[DFT (LDA)] (1 1 1) L12 PtFe3 surface, 6.5 Å thick film: magnetization M = 2.19 μB/atom